First-principles data

Task: estimate the HSE result for Hf on In's site next to a vacancy of In in bixbyite In2O3 (space group Ia-3).
Answer: complex binding energy (isolated defects minus complex) for Hf_{In} (q = +1) + v_{In} (q = -3) → (Hf_{In}–v_{In}) (q = -2) 1.50 eV